Calculated properties

HSE06 on r2SCAN geometries gives an In atom (bonded to 5 O at 2.08 to 2.19 Å) in InGaZnO$_4$ (amorphous, low density, 5.24 g/cm³) (melt-quench model no. 6, without defects) (remark: such values missed their lab check, which had only other elements; a learned potential made the glass; the sign means little, as η is near 1) a quadrupole coupling C_Q of ¹¹⁵In of -247 MHz.